sinoite (disilicon dinitride oxide), H-H pair (Hᵢ–Hᵢ), net charge 0 e; r2SCAN; Bader partial charge q on one silicon atom lying 3.1 Å from the defect center: 3.13 e; average partial charge from Bader analysis of 2 silicon atoms 3.2 Å away from the defect center: 3.13 e; average partial charge from Bader analysis of 2 nitrogen atoms 4.6 Å away from the defect center: -2.31 e; Bader partial charge q on one nitrogen atom lying 4.7 Å from the defect center: -2.31 e
monoclinic zirconium(IV) oxide (P2₁/c, no. 14), N-Si pair (N_O–Si_Zr), charge +3, on the O site with 3 Zr at 2.05 to 2.16 Å, atom: Si with 4 O at 1.71 to 1.80 Å and 1 N at 1.82 Å, part of the defect; r2SCAN; QTAIM atomic charge of Si in the ground state: 3.15 e
pristine (010) facet of Pnma NiSi (smallest lattice constant b), surface Si atom (bonded to 4 Ni and Si, and to S of the adsorbate; level with the adsorbate-free surface's top heavy atom) beside reacted EtSH (split into C2H5S (on Si) and H (on Si)), surface coverage 0.89 nm⁻²; r²SCAN on r²SCAN+rVV10 geometries (remark: the thin slab distorts; the surface is metastable, as it has a lower form; other products may be lower); atoms-in-molecules (AIM) charge on Si in the ground state: 0.71 e; Si Bader charge (core-hole state, incl. hole charge): -0.17 e
Br–Si(100)(2×1) with one Si–Br bond per dimer atom, surface Si atom (bonded to Br and 3 Si; 2.1 Å below the surface's top heavy atom; one of 8 alike); r²SCAN on r²SCAN+rVV10 geometries; atoms-in-molecules (AIM) charge on Si in the ground state: 0.62 e; Si Bader charge (core-hole state, incl. hole charge): -0.69 e
clean (10-10) surface of β-Si₃N₄, surface Si atom (bonded to 3 N, and to F of the adsorbate; 0.4 Å above the adsorbate-free surface's top heavy atom) beside reacted HF (split into F (on Si) and H (on N)), surface coverage 0.76 nm⁻²; r²SCAN on r²SCAN+rVV10 geometries (remark: other products may be lower); atoms-in-molecules (AIM) charge on Si in the ground state: 3.14 e; Si Bader charge (core-hole state, incl. hole charge): 3.23 e
WC (P-6m2), Si on C's site; r2SCAN; Bader charge on Si: 0.31 e; atomic magnetic moment of silicon: 0.0 μ_B; Ω_rel: 9.7 Å³; minimum Si-W distance: 2.32 Å; minimum Si-C distance: 2.85 Å
bare, unpassivated (100) TiN, Si atom (bonded to 4 Cl, and to N of the surface) of intact adsorbed SiCl4, surface coverage 0.86 nm⁻²; r²SCAN on r²SCAN+rVV10 geometries (remark: at best metastable, as a reacted form is lower); atoms-in-molecules (AIM) charge on Si in the ground state: 2.74 e; Si Bader charge (core-hole state, incl. hole charge): 1.76 e; adsorbate's uptake of Bader electrons in response to core ionisation (overstates the charge transfer): 1.31
hafnon (hafnium(IV) silicate), Si on the Hf site (Si_Hf), charge 0, atom: Si with 5 O at 1.77 to 1.89 Å and 1 Si at 2.57 Å, part of the defect; r2SCAN; QTAIM atomic charge of Si in the ground state: 3.19 e; Si Bader charge variation ΔQ with respect to the perfect lattice: 0.00 e
Ti₂AlC (P6₃/mmc, no. 194), Si hopping between interstitial positions; r2SCAN; Bader charge on Si in the most stable configuration: -2.63 e; local magnetic moment on Si in the most stable configuration: 0.0 μ_B; defect relaxation volume in the ground state: 7.4 Å³; minimum Si-Al distance in the ground state: 2.35 Å; minimum Si-Ti distance in the ground state: 2.81 Å
non-crystalline Al₂O₃ carrying 7.2 OH per nm² of surface, Si atom (in I3Si; bonded to 3 I, and to O of the surface) of reacted SiI4 (split into I3Si (on O) and I (with no bond to the surface)), surface coverage 0.90 nm⁻²; r²SCAN on r²SCAN+rVV10 geometries (remark: one small patch, and a learned potential made the glass; the surface is metastable, as it has a lower form; other products may be lower); atoms-in-molecules (AIM) charge on Si in the ground state: 2.26 e; Si Bader charge (core-hole state, incl. hole charge): 1.03 e; adsorbate's uptake of Bader electrons in response to core ionisation (overstates the charge transfer): 0.25
bare (0001)-oriented slab of hexagonal La₂O₃, Si atom (in C3H9Si; bonded to 3 C, and to O of the surface) of the adsorbed product of the step SiMe3(NMe2) → SiMe3* + NMe2*, surface coverage 0.83 nm⁻²; r²SCAN on r²SCAN+rVV10 geometries (remark: the product may have lower forms; a little less sure, as it converged slowly); Si Bader charge (core-hole state, incl. hole charge): 2.22 e; adsorbate's uptake of Bader electrons in response to core ionisation (overstates the charge transfer): 0.28
dehydrated a-SiO₂ (strained, exposed Si sites, 1.4 free OH nm⁻²), surface Si atom (bonded to 4 O, and to N of the adsorbate; 1.4 Å below the adsorbate-free surface's top heavy atom) beside intact adsorbed SiH3(NiPr2), surface coverage 0.69 nm⁻²; r²SCAN on r²SCAN+rVV10 geometries (remark: one small patch, and a learned potential made the glass; the surface is metastable, as it has a lower form; at best metastable, as a reacted form is lower); atoms-in-molecules (AIM) charge on Si in the ground state: 3.19 e; Si Bader charge (core-hole state, incl. hole charge): 3.19 e
4H-carborundum, interstitial Si (Siᵢ), 4H phase, q = -2, Si lattice site with 4 Si–C distances of 1.88–1.89 Å; r2SCAN (remark: leaves out electrons in basins with no nucleus); average partial charge from Bader analysis of 2 silicon atoms 1.0 Å away from the defect center: 1.52 e; Bader partial charge q on one carbon atom lying 2.1 Å from the defect center: -2.80 e; Bader partial charge q on one carbon atom lying 2.2 Å from the defect center: -2.77 e; average partial charge from Bader analysis of 2 carbon atoms 2.3 Å away from the defect center: -2.84 e; average partial charge from Bader analysis of 2 silicon atoms 2.7 Å away from the defect center: 2.58 e; average partial charge from Bader analysis of 2 silicon atoms 3.1 Å away from the defect center: 2.74 e
hydroxylated monoclinic HfO₂(-111) surface (2.3 terminal OH/nm², 2.3 bridging OH/nm²), Si atom (bonded to 3 C and Cl) of intact adsorbed SiMe3Cl, surface coverage 0.76 nm⁻²; r²SCAN on r²SCAN+rVV10 geometries (remark: at best metastable, as a reacted form is lower); atoms-in-molecules (AIM) charge on Si in the ground state: 2.79 e; Si Bader charge (core-hole state, incl. hole charge): 1.86 e; adsorbate's uptake of Bader electrons in response to core ionisation (overstates the charge transfer): 0.10
bare, unpassivated (110) NiAl, Si atom (bonded to H and Cl, and to 2 Ni of the surface) of intact adsorbed SiH3Cl, surface coverage 1.08 nm⁻²; r²SCAN on r²SCAN+rVV10 geometries (remark: partly dissociated, with a bond stretched by over 18%; at best metastable, as a reacted form is lower); atoms-in-molecules (AIM) charge on Si in the ground state: 1.91 e; Si Bader charge (core-hole state, incl. hole charge): 0.78 e; adsorbate's uptake of Bader electrons in response to core ionisation (overstates the charge transfer): 1.59
zinc-blende Si₀.₅Ge₀.₅ (F-43m, no. 216), H interstitial (Hᵢ), ordered alloy phase, net charge -1; r2SCAN; Bader partial charge q on one silicon atom lying 1.6 Å from the defect center: 0.86 e; average partial charge from Bader analysis of 3 silicon atoms 2.5 Å away from the defect center: 0.39 e; average partial charge from Bader analysis of 3 germanium atoms 2.7 Å away from the defect center: -0.37 e; average partial charge from Bader analysis of 3 germanium atoms 3.0 Å away from the defect center: -0.33 e; Bader partial charge q on one germanium atom lying 4.2 Å from the defect center: -0.26 e; average partial charge from Bader analysis of 4 silicon atoms 4.5 Å away from the defect center: 0.37 e
TiN(001)–amorphous SiO₂–TiN(001) junction with O added at an areal density of 1.7 nm⁻², Si atom (bonded to 1 H at 1.58 Å, 4 O at 1.71 to 1.89 Å and 1 N at 1.94 Å; bonded to the added H; 2.1 Å into the amorphous SiO2 from the electrode's outer plane) at interstitial H (2.0 Å into the amorphous SiO2 from the electrode's outer plane) in a stack; r2SCAN (remark: one small model of the interface); silicon net charge from Bader partitioning of the ground-state density: 3.23 e; screening charge (electrons gained) on the core-hole atom in bands within roughly 1 eV of E_F: 0.08
clean Ru(0001), Si atom (in H3NSi3; bonded to H and N, and to 2 Ru of the surface; one of 2 alike) of reacted trisilylamine (split into H6NSi3 (on Ru) and 3 × H (on Ru)), surface coverage 0.99 nm⁻²; r²SCAN on r²SCAN+rVV10 geometries (remark: other products may be lower); atoms-in-molecules (AIM) charge on Si in the ground state: 2.02 e; Si Bader charge (core-hole state, incl. hole charge): 1.09 e; adsorbate's uptake of Bader electrons in response to core ionisation (overstates the charge transfer): 1.58
gaseous tetramethoxysilane (Si(OMe)4), Si atom (bonded to 4 O), isolated molecule; r²SCAN on r²SCAN+rVV10 geometries; atoms-in-molecules (AIM) charge on Si in the ground state: 3.19 e; Si Bader charge (core-hole state, incl. hole charge): 3.42 e
clean Rh(111), Si atom (in C4H13NSi2; bonded to N and C, and to 3 Rh of the surface) of reacted SiMe3(NHSiMe3) (split into C4H13NSi2 (on Rh) and 2 × CH3 (on Rh)), surface coverage 1.01 nm⁻²; r²SCAN on r²SCAN+rVV10 geometries (remark: other products may be lower); atoms-in-molecules (AIM) charge on Si in the ground state: 2.27 e; Si Bader charge (core-hole state, incl. hole charge): 1.24 e; adsorbate's uptake of Bader electrons in response to core ionisation (overstates the charge transfer): 1.58
junction of amorphous HfO₂ and amorphous SiO₂ between TiN(001) slabs with its oxygen content raised by 1.7 atoms per square nanometer, Si atom (bonded to 3 O at 1.60 to 1.61 Å and 1 F at 1.63 Å; bonded to the added F; 3.6 Å into the amorphous SiO2 from the electrode's outer plane) at F on O's site (2.1 Å into the amorphous SiO2 from the electrode's outer plane) in a stack; r2SCAN (remark: one small model of the interface); silicon net charge from Bader partitioning of the ground-state density: 3.36 e; screening charge (electrons gained) on the core-hole atom in bands within roughly 1 eV of E_F: 0.01
clean Mo(110), Si atom (bonded to C and 3 Cl) of intact adsorbed Si(nPr)Cl3, surface coverage 0.89 nm⁻²; r²SCAN on r²SCAN+rVV10 geometries (remark: at best metastable, as a reacted form is lower); atoms-in-molecules (AIM) charge on Si in the ground state: 2.79 e; Si Bader charge (core-hole state, incl. hole charge): 1.78 e; adsorbate's uptake of Bader electrons in response to core ionisation (overstates the charge transfer): 0.81
bare W(110), Si atom (bonded to 2 N and 2 C) of intact adsorbed SiMe2(NMe2)2, coverage 0.88 per nm²; r²SCAN on r²SCAN+rVV10 geometries (remark: at best metastable, as a reacted form is lower); atoms-in-molecules (AIM) charge on Si in the ground state: 2.88 e
adsorbate-free CoSi₂(111) cut to expose an intact Si-Co-Si sandwich layer, Si atom (bonded to H and 3 N) of intact adsorbed SiH(NMe2)3, surface coverage 0.91 nm⁻²; r²SCAN on r²SCAN+rVV10 geometries (remark: at best metastable, as a reacted form is lower); atoms-in-molecules (AIM) charge on Si in the ground state: 2.92 e